According to PBEsol on HSE06 geometries, the Y_Hf–Cu_i complex in baddeleyite-type hafnium(IV) oxide (charge +1, spin 1/2, about C1 symmetry, nucleus: O with 1 Cu at 1.90 Å, 2 Hf at 2.13 to 2.14 Å and 1 Y at 2.30 Å, 1.9 Å from the atom with the most spin) (remark: the sign means little, as η is near 1) has a C_Q(¹⁷O) of -4.27 MHz.